Formula & Space group & Functional & Result \\
\hline
Sc$_{4}$CoRu$_{2}$Sn & R$\bar{3}$m & r2SCAN & mean Sc Bader volume 10.7 Å³; mean Co Bader volume 19.3 Å³; mean Ru Bader volume 26.0 Å³; mean Sn Bader volume 26.5 Å³ \\
Pd$_{2}$GaTe & P2$_{1}$/c & r2SCAN & Pd 4d partial density of states at the Fermi level per eV per Pd atom 0.23; Ga 4s partial density of states at the Fermi level per eV per Ga atom 0.10; Ga 4p partial density of states at the Fermi level per eV per Ga atom 0.26; Te 5s partial density of states at the Fermi level per eV per Te atom 0.031; Te 5p partial density of states at the Fermi level per eV per Te atom 0.37 \\
Mg$_{5}$PtZn$_{4}$ & P4/mmm & r2SCAN & real relative permittivity (n² − k²) at 633 nm -28; imaginary part of the relative permittivity at 633 nm 13 \\
Fr$_{2}$AgBr$_{4}$ & I4/mmm & r2SCAN+rVV10 & spectral width of the hyperbolic regime 0.59 eV; mean ε2 over 800–2500 nm (interband only, no Drude term) 3.1 \\